Simulation summary

alpha-Al₂O₃ (R3̄c, no. 167), arsenic substitutional on oxygen, charge -1, no free-carrier scattering, 1e20 defects/cm³ by PBEsol (partly with r2SCAN force constants) + T-matrix and Boltzmann transport (remark: the same calculation in r2SCAN missed its lab check on dopants that give free carriers) -> mean phonon-defect scattering rate at 2 THz (mass perturbation only) 0.45 ns⁻¹, mean phonon-defect scattering rate at 3 THz (mass perturbation only) 3.2 ns⁻¹, mean phonon-defect scattering rate at 4 THz (mass perturbation only) 19 ns⁻¹, mean phonon-defect scattering rate at 6 THz (mass perturbation only) 120 ns⁻¹, mean phonon-defect scattering rate at 8 THz (mass perturbation only) 63 ns⁻¹, mean phonon-defect scattering rate at 12 THz (mass perturbation only) 31 ns⁻¹
zinc-blende InP (F-43m), Sb on In's site, charge +1, 1 unpaired electron, no free-carrier scattering, 1e20 defects/cm³ by HSE06 (partly with r2SCAN force constants) + T-matrix and Boltzmann transport (remark: the same calculation in r2SCAN missed its lab check on dopants that give free carriers; leaves out scattering by the defect's spin or reorientation; from a small supercell, whose images affect the defect strongly) -> mean phonon-defect scattering rate at 0.5 THz (mass perturbation only) 0.00017 ns⁻¹, mean phonon-defect scattering rate at 1 THz (mass perturbation only) 0.0039 ns⁻¹, mean phonon-defect scattering rate at 1.5 THz (mass perturbation only) 0.044 ns⁻¹, mean phonon-defect scattering rate at 2 THz (mass perturbation only) 0.38 ns⁻¹, mean phonon-defect scattering rate at 3 THz (mass perturbation only) 0.42 ns⁻¹
4H-SiC, beryllium substitutional on carbon, 4H polytype, quasi-cubic (k) C site, charge +4, Be relaxed off the site, like an interstitial beside a vacancy, no free-carrier scattering, 1e20 defects/cm³ by r2SCAN + T-matrix and Boltzmann transport (remark: this method missed its lab check on dopants that give free carriers) -> mean phonon-defect scattering rate at 2 THz (mass perturbation only) 0.00079 ns⁻¹, mean phonon-defect scattering rate at 3 THz (mass perturbation only) 0.0040 ns⁻¹, mean phonon-defect scattering rate at 4 THz (mass perturbation only) 0.013 ns⁻¹, mean phonon-defect scattering rate at 6 THz (mass perturbation only) 0.070 ns⁻¹, mean phonon-defect scattering rate at 8 THz (mass perturbation only) 0.27 ns⁻¹, mean phonon-defect scattering rate at 12 THz (mass perturbation only) 0.49 ns⁻¹
zincblende InAs (F4̄3m, no. 216), aluminum substitutional on indium, neutral, 1e20 defects/cm³ by PBEsol (partly with r2SCAN force constants) + T-matrix and Boltzmann transport (remark: the same calculation in r2SCAN missed its lab check; the host's gap nearly or wholly closes in this functional) -> mean phonon-defect scattering rate at 0.5 THz (mass perturbation only) 0.042 ns⁻¹, mean phonon-defect scattering rate at 1 THz (mass perturbation only) 0.98 ns⁻¹, mean phonon-defect scattering rate at 1.5 THz (mass perturbation only) 14 ns⁻¹, mean phonon-defect scattering rate at 2 THz (mass perturbation only) 34 ns⁻¹
zincblende GaP (F4̄3m, no. 216), boron substitutional on phosphorus, charge -2, no free-carrier scattering, 1e20 defects/cm³ by r2SCAN + T-matrix and Boltzmann transport (remark: this method missed its lab check on dopants that give free carriers) -> mean phonon-defect scattering rate at 0.5 THz (mass perturbation only) 0.00075 ns⁻¹, mean phonon-defect scattering rate at 1 THz (mass perturbation only) 0.013 ns⁻¹, mean phonon-defect scattering rate at 1.5 THz (mass perturbation only) 0.069 ns⁻¹, mean phonon-defect scattering rate at 2 THz (mass perturbation only) 0.26 ns⁻¹, mean phonon-defect scattering rate at 3 THz (mass perturbation only) 2.4 ns⁻¹
beta-Si3N4 (P63/m), O on N's site, 2c (on the threefold axis) N site, charge -1, no free-carrier scattering, 1e20 defects/cm³ by HSE06 (partly with r2SCAN force constants) + T-matrix and Boltzmann transport (remark: the same calculation in r2SCAN missed its lab check on dopants that give free carriers; this method makes the pure crystal's conductivity far too high) -> mean phonon-defect scattering rate at 2 THz (mass perturbation only) 0.00063 ns⁻¹, mean phonon-defect scattering rate at 3 THz (mass perturbation only) 0.0044 ns⁻¹, mean phonon-defect scattering rate at 4 THz (mass perturbation only) 0.0091 ns⁻¹, mean phonon-defect scattering rate at 6 THz (mass perturbation only) 0.072 ns⁻¹, mean phonon-defect scattering rate at 8 THz (mass perturbation only) 0.43 ns⁻¹, mean phonon-defect scattering rate at 12 THz (mass perturbation only) 4.3 ns⁻¹
cubic diamond (C), substitutional chromium atom, neutral, 2 unpaired electrons, 1e20 defects/cm³ by PBEsol (partly with r2SCAN force constants) + T-matrix and Boltzmann transport (remark: the same calculation in r2SCAN missed its lab check; leaves out scattering by the defect's spin or reorientation; from a small supercell, whose images affect the defect strongly) -> mean phonon-defect scattering rate at 4 THz (mass perturbation only) 0.62 ns⁻¹, mean phonon-defect scattering rate at 6 THz (mass perturbation only) 4.5 ns⁻¹, mean phonon-defect scattering rate at 8 THz (mass perturbation only) 27 ns⁻¹, mean phonon-defect scattering rate at 12 THz (mass perturbation only) 330 ns⁻¹, mean phonon-defect scattering rate at 16 THz (mass perturbation only) 88 ns⁻¹, mean phonon-defect scattering rate at 24 THz (mass perturbation only) 75 ns⁻¹
wurtzite InN (P63mc), P on In's site, charge +2, no free-carrier scattering, 1e20 defects/cm³ by HSE06 (partly with r2SCAN force constants) + T-matrix and Boltzmann transport (remark: the same calculation in r2SCAN missed its lab check on dopants that give free carriers) -> mean phonon-defect scattering rate at 0.5 THz (mass perturbation only) 0.0093 ns⁻¹, mean phonon-defect scattering rate at 1 THz (mass perturbation only) 0.14 ns⁻¹, mean phonon-defect scattering rate at 1.5 THz (mass perturbation only) 0.67 ns⁻¹, mean phonon-defect scattering rate at 2 THz (mass perturbation only) 2.0 ns⁻¹, mean phonon-defect scattering rate at 3 THz (mass perturbation only) 16 ns⁻¹, mean phonon-defect scattering rate at 4 THz (mass perturbation only) 42 ns⁻¹
B3 AlAs, iron substitutional on aluminum, charge -1, 4 unpaired electrons, no free-carrier scattering, 1e20 defects/cm³ by r2SCAN + T-matrix and Boltzmann transport (remark: this method missed its lab check on dopants that give free carriers; leaves out scattering by the defect's spin or reorientation) -> mean phonon-defect scattering rate at 0.5 THz (mass perturbation only) 0.0024 ns⁻¹, mean phonon-defect scattering rate at 1 THz (mass perturbation only) 0.044 ns⁻¹, mean phonon-defect scattering rate at 1.5 THz (mass perturbation only) 0.31 ns⁻¹, mean phonon-defect scattering rate at 2 THz (mass perturbation only) 1.7 ns⁻¹, mean phonon-defect scattering rate at 3 THz (mass perturbation only) 13 ns⁻¹, mean phonon-defect scattering rate at 4 THz (mass perturbation only) 7.6 ns⁻¹
beta-Ga₂O₃ (C2/m, no. 12), tin substitutional on gallium, octahedral Ga site, charge +1, no free-carrier scattering, 1e20 defects/cm³ by HSE06 (partly with r2SCAN force constants) + T-matrix and Boltzmann transport (remark: the same calculation in r2SCAN missed its lab check on dopants that give free carriers) -> mean phonon-defect scattering rate at 1.5 THz (mass perturbation only) 0.25 ns⁻¹, mean phonon-defect scattering rate at 2 THz (mass perturbation only) 1.1 ns⁻¹, mean phonon-defect scattering rate at 3 THz (mass perturbation only) 12 ns⁻¹, mean phonon-defect scattering rate at 4 THz (mass perturbation only) 29 ns⁻¹, mean phonon-defect scattering rate at 6 THz (mass perturbation only) 15 ns⁻¹
w-AlN, gallium substitutional on aluminum, neutral, 1e20 defects/cm³ by HSE06 (partly with r2SCAN force constants) + T-matrix and Boltzmann transport (remark: the same calculation in r2SCAN missed its lab check) -> mean phonon-defect scattering rate at 2 THz (mass perturbation only) 0.34 ns⁻¹, mean phonon-defect scattering rate at 3 THz (mass perturbation only) 2.2 ns⁻¹, mean phonon-defect scattering rate at 4 THz (mass perturbation only) 11 ns⁻¹, mean phonon-defect scattering rate at 6 THz (mass perturbation only) 150 ns⁻¹, mean phonon-defect scattering rate at 8 THz (mass perturbation only) 59 ns⁻¹, mean phonon-defect scattering rate at 12 THz (mass perturbation only) 53 ns⁻¹
ZnInGaO4 (R3m), Hf on Ga's site, ordered model, charge +1, no free-carrier scattering, 1e20 defects/cm³ by HSE06 (partly with r2SCAN force constants) + T-matrix and Boltzmann transport (remark: the same calculation in r2SCAN missed its lab check on dopants that give free carriers; the real, disordered material conducts heat much less well) -> mean phonon-defect scattering rate at 0.5 THz (mass perturbation only) 0.013 ns⁻¹, mean phonon-defect scattering rate at 1 THz (mass perturbation only) 0.23 ns⁻¹, mean phonon-defect scattering rate at 1.5 THz (mass perturbation only) 1.5 ns⁻¹, mean phonon-defect scattering rate at 2 THz (mass perturbation only) 5.8 ns⁻¹, mean phonon-defect scattering rate at 3 THz (mass perturbation only) 12 ns⁻¹, mean phonon-defect scattering rate at 4 THz (mass perturbation only) 47 ns⁻¹
cubic GaAs, tellurium substitutional on arsenic, charge +1, no free-carrier scattering, 1e20 defects/cm³ by HSE06 (partly with r2SCAN force constants) + T-matrix and Boltzmann transport (remark: the same calculation in r2SCAN missed its lab check on dopants that give free carriers) -> mean phonon-defect scattering rate at 0.5 THz (mass perturbation only) 0.0061 ns⁻¹, mean phonon-defect scattering rate at 1 THz (mass perturbation only) 0.13 ns⁻¹, mean phonon-defect scattering rate at 1.5 THz (mass perturbation only) 1.1 ns⁻¹, mean phonon-defect scattering rate at 2 THz (mass perturbation only) 9.8 ns⁻¹, mean phonon-defect scattering rate at 3 THz (mass perturbation only) 6.5 ns⁻¹, mean phonon-defect scattering rate at 4 THz (mass perturbation only) 3.1 ns⁻¹
baddeleyite-type HfO₂, vanadium substitutional on hafnium, charge +1, no free-carrier scattering, 1e20 defects/cm³ by r2SCAN + T-matrix and Boltzmann transport (remark: this method missed its lab check on dopants that give free carriers; the host's anharmonic force constants fit less well than usual) -> mean phonon-defect scattering rate at 1.5 THz (mass perturbation only) 0.54 ns⁻¹, mean phonon-defect scattering rate at 2 THz (mass perturbation only) 1.7 ns⁻¹, mean phonon-defect scattering rate at 3 THz (mass perturbation only) 10 ns⁻¹, mean phonon-defect scattering rate at 4 THz (mass perturbation only) 34 ns⁻¹, mean phonon-defect scattering rate at 6 THz (mass perturbation only) 48 ns⁻¹, mean phonon-defect scattering rate at 8 THz (mass perturbation only) 28 ns⁻¹
wurtzite BeO (P6₃mc, no. 186), lithium substitutional on beryllium, charge -1, no free-carrier scattering, 1e20 defects/cm³ by r2SCAN + T-matrix and Boltzmann transport (remark: this method missed its lab check on dopants that give free carriers) -> mean phonon-defect scattering rate at 3 THz (mass perturbation only) 0.0025 ns⁻¹, mean phonon-defect scattering rate at 4 THz (mass perturbation only) 0.0078 ns⁻¹, mean phonon-defect scattering rate at 6 THz (mass perturbation only) 0.041 ns⁻¹, mean phonon-defect scattering rate at 8 THz (mass perturbation only) 0.14 ns⁻¹, mean phonon-defect scattering rate at 12 THz (mass perturbation only) 1.1 ns⁻¹, mean phonon-defect scattering rate at 16 THz (mass perturbation only) 1.1 ns⁻¹
cubic BAs, antimony substitutional on arsenic, neutral, 1e20 defects/cm³ by PBEsol (partly with r2SCAN force constants) + T-matrix and Boltzmann transport (remark: the same calculation in r2SCAN missed its lab check) -> mean phonon-defect scattering rate at 1.5 THz (mass perturbation only) 0.11 ns⁻¹, mean phonon-defect scattering rate at 2 THz (mass perturbation only) 0.43 ns⁻¹, mean phonon-defect scattering rate at 3 THz (mass perturbation only) 4.3 ns⁻¹, mean phonon-defect scattering rate at 4 THz (mass perturbation only) 37 ns⁻¹, mean phonon-defect scattering rate at 6 THz (mass perturbation only) 23 ns⁻¹, mean phonon-defect scattering rate at 8 THz (mass perturbation only) 27 ns⁻¹
wurtzite ZnO (P6₃mc, no. 186), erbium substitutional on zinc, charge +1, no free-carrier scattering, 1e20 defects/cm³ by PBEsol (partly with r2SCAN force constants) + T-matrix and Boltzmann transport (remark: the same calculation in r2SCAN missed its lab check on dopants that give free carriers) -> mean phonon-defect scattering rate at 1.5 THz (mass perturbation only) 5.5 ns⁻¹, mean phonon-defect scattering rate at 2 THz (mass perturbation only) 46 ns⁻¹, mean phonon-defect scattering rate at 3 THz (mass perturbation only) 27 ns⁻¹, mean phonon-defect scattering rate at 4 THz (mass perturbation only) 21 ns⁻¹
rocksalt MgO, fluorine substitutional on oxygen, charge +1, no free-carrier scattering, 1e20 defects/cm³ by HSE06 (partly with r2SCAN force constants) + T-matrix and Boltzmann transport (remark: the same calculation in r2SCAN missed its lab check on dopants that give free carriers) -> mean phonon-defect scattering rate at 2 THz (mass perturbation only) 0.0013 ns⁻¹, mean phonon-defect scattering rate at 3 THz (mass perturbation only) 0.0064 ns⁻¹, mean phonon-defect scattering rate at 4 THz (mass perturbation only) 0.020 ns⁻¹, mean phonon-defect scattering rate at 6 THz (mass perturbation only) 0.090 ns⁻¹, mean phonon-defect scattering rate at 8 THz (mass perturbation only) 0.15 ns⁻¹, mean phonon-defect scattering rate at 12 THz (mass perturbation only) 12 ns⁻¹
zincblende BP, gallium substitutional on boron, neutral, 1e20 defects/cm³ by HSE06 (partly with r2SCAN force constants) + T-matrix and Boltzmann transport (remark: the same calculation in r2SCAN missed its lab check) -> mean phonon-defect scattering rate at 1.5 THz (mass perturbation only) 0.13 ns⁻¹, mean phonon-defect scattering rate at 2 THz (mass perturbation only) 0.47 ns⁻¹, mean phonon-defect scattering rate at 3 THz (mass perturbation only) 3.4 ns⁻¹, mean phonon-defect scattering rate at 4 THz (mass perturbation only) 19 ns⁻¹, mean phonon-defect scattering rate at 6 THz (mass perturbation only) 240 ns⁻¹, mean phonon-defect scattering rate at 8 THz (mass perturbation only) 85 ns⁻¹
c-BN, arsenic substitutional on boron, neutral, 1e20 defects/cm³ by HSE06 (partly with r2SCAN force constants) + T-matrix and Boltzmann transport (remark: the same calculation in r2SCAN missed its lab check; from a small supercell, whose images affect the defect strongly) -> mean phonon-defect scattering rate at 3 THz (mass perturbation only) 0.71 ns⁻¹, mean phonon-defect scattering rate at 4 THz (mass perturbation only) 2.9 ns⁻¹, mean phonon-defect scattering rate at 6 THz (mass perturbation only) 36 ns⁻¹, mean phonon-defect scattering rate at 8 THz (mass perturbation only) 460 ns⁻¹, mean phonon-defect scattering rate at 12 THz (mass perturbation only) 110 ns⁻¹, mean phonon-defect scattering rate at 16 THz (mass perturbation only) 65 ns⁻¹
rutile SnO2 (P42/mnm), Sc on Sn's site, charge -1, no free-carrier scattering, 1e20 defects/cm³ by HSE06 (partly with r2SCAN force constants) + T-matrix and Boltzmann transport (remark: the same calculation in r2SCAN missed its lab check on dopants that give free carriers) -> mean phonon-defect scattering rate at 1.5 THz (mass perturbation only) 0.28 ns⁻¹, mean phonon-defect scattering rate at 2 THz (mass perturbation only) 0.93 ns⁻¹, mean phonon-defect scattering rate at 3 THz (mass perturbation only) 5.5 ns⁻¹, mean phonon-defect scattering rate at 4 THz (mass perturbation only) 24 ns⁻¹, mean phonon-defect scattering rate at 6 THz (mass perturbation only) 50 ns⁻¹, mean phonon-defect scattering rate at 8 THz (mass perturbation only) 33 ns⁻¹
AlSb (F-43m), O on Sb's site, charge -1, O relaxed off the site, no free-carrier scattering, 1e20 defects/cm³ by PBEsol (partly with r2SCAN force constants) + T-matrix and Boltzmann transport (remark: the same calculation in r2SCAN missed its lab check on dopants that give free carriers) -> mean phonon-defect scattering rate at 0.5 THz (mass perturbation only) 0.059 ns⁻¹, mean phonon-defect scattering rate at 1 THz (mass perturbation only) 0.96 ns⁻¹, mean phonon-defect scattering rate at 1.5 THz (mass perturbation only) 7.8 ns⁻¹, mean phonon-defect scattering rate at 2 THz (mass perturbation only) 32 ns⁻¹, mean phonon-defect scattering rate at 3 THz (mass perturbation only) 130 ns⁻¹
zincblende AlP, arsenic substitutional on phosphorus, neutral, 1e20 defects/cm³ by PBEsol (partly with r2SCAN force constants) + T-matrix and Boltzmann transport (remark: the same calculation in r2SCAN missed its lab check) -> mean phonon-defect scattering rate at 1 THz (mass perturbation only) 0.12 ns⁻¹, mean phonon-defect scattering rate at 1.5 THz (mass perturbation only) 0.82 ns⁻¹, mean phonon-defect scattering rate at 2 THz (mass perturbation only) 4.0 ns⁻¹, mean phonon-defect scattering rate at 3 THz (mass perturbation only) 65 ns⁻¹, mean phonon-defect scattering rate at 4 THz (mass perturbation only) 39 ns⁻¹, mean phonon-defect scattering rate at 6 THz (mass perturbation only) 24 ns⁻¹